{"formula": "rutile TiO2 with 1 Al for Ti and 1 P for Ti in 16 formula units", "case": "lowest arrangement found, stress-free, space group P1, the ideal rutile cell's axes a ≤ b, single domain at 0 K and fixed strain", "xc": "DFT (LDA)", "remark": "the same calculation in r2SCAN+rVV10 missed its lab check; the rutile cell can't hold a distortion that may lower it; the cell is polar, so this may be a frozen ferroelectric's response; undoped rutile TiO2 comes out much too soft", "smallest principal value of the zero-frequency dielectric tensor": 80.3, "middle eigenvalue of the static dielectric tensor": 97.8, "static dielectric constant ε_s (largest principal component)": 139}